When CeMo2SbO9 (C2/c) is calculated with DFT-HSE06, the maximum magnitude of the atomic-sphere moment μ(Ce) is 0.95 μ_B.